Relaxed structures from a DFT study of the recoil ejection of Al from the surface of bare amorphous Al2O3

They can include metastable forms, forms that only their symmetry keeps from distorting, and reference structures, such as a clean host or a free molecule. Many lattices were held, and may come from another functional. Learned potentials proposed many of the starting structures, and made any amorphous part.

A slab (36 Al, 6 H and 57 O atoms), relaxed in r2SCAN with the first 52 atoms held:
99
Lattice="10.3634 0 0 -0.0736 10.699 0 0 0 24.1" pbc="T T F"
H 0.559 4.656 2
H 9.607 0.713 2.199
H 5.632 10.403 2.731
O 0.467 5.129 2.829
O 9.748 10.666 2.761
H 9.216 6.821 3.071
O 5.081 10.394 3.52
H 5.85 3.325 3.611
H 1.074 0.032 3.696
O 8.667 6.339 3.703
O 9.895 2.857 3.856
O 7.309 9.059 3.923
O 7.395 1.112 4.008
O 5.21 2.731 4.013
O 2.407 3.369 4.13
Al 9.449 4.684 4.081
Al 1.776 5.05 4.104
O 2.843 6.349 4.106
Al 8.641 10.293 4.097
O 1.708 0.529 4.281
Al 1.059 2.227 4.485
Al 5.694 1.061 4.626
O 7.882 4.029 4.639
O 9.609 8.793 4.656
Al 8.473 2.212 4.85
Al 5.698 9.097 4.78
Al 8.071 7.672 4.858
O 3.776 9.044 5.201
Al 3.864 3.176 5.336
O 0.419 4.942 5.326
O 9.387 0.712 5.424
Al 3.141 7.388 5.432
O 4.031 1.361 5.509
O 6.329 7.542 5.528
Al 2.936 10.63 5.5
O 5.972 10.427 5.972
Al 6.879 4.149 6.114
O 0.801 2.328 6.245
O 5.134 4.168 6.174
Al 10.305 8.272 6.16
O 1.593 7.613 6.329
O 9.011 7.104 6.36
O 7.605 2.534 6.503
O 2.728 4.054 6.619
Al 0.226 0.58 6.739
O 4.096 6.629 6.674
Al 0.954 4.024 6.782
O 1.936 10.629 6.955
O 7.274 5.504 7.122
Al 5.875 6.843 7.183
O 9.971 9.604 7.252
Al 4.009 4.947 7.604
Al 5.89 10.108 7.681
Al 8.94 6.031 7.782
Al 8.094 1.825 7.999
O 10.147 4.62 8.005
Al 1.844 7.187 8.061
O 9.78 1.365 8.181
O 6.297 8.393 8.15
O 7.261 0.355 8.477
O 0.12 7.361 8.536
O 2.461 5.635 8.629
O 5.208 5.952 8.648
O 4.403 10.534 8.562
O 4.573 3.488 8.721
Al 2.53 10.359 8.694
Al 10.086 9.042 8.918
O 2.55 8.521 8.957
O 2.35 1.483 9.235
O 7.579 2.78 9.427
Al 0.598 1.372 9.527
O 8.536 5.841 9.513
O 0.77 10.313 9.56
Al 3.498 2.629 9.847
Al 6.905 8.341 9.831
O 8.55 9.051 9.794
Al 5.924 3.265 9.87
Al 9.88 4.623 9.892
Al 7.794 10.625 10.149
O 0 2.872 10.196
Al 4.852 0.041 10.345
Al 2.389 5.386 10.399
Al 5.124 6.056 10.372
O 5.001 1.804 10.53
O 6.28 9.86 10.599
O 0.7 5.584 10.807
Al 2.707 8.369 10.781
Al 8.733 2.619 10.887
O 2.949 3.866 10.87
O 6.085 4.655 10.939
O 3.532 6.703 10.906
O 6.448 7.079 10.866
O 3.442 9.912 10.99
O 8.685 0.959 11.197
Al 7.716 5.729 11.162
O 8.694 4.231 11.414
Al -0.015 6.976 11.622
O 1.194 8.136 11.57
O 8.768 6.794 12.119
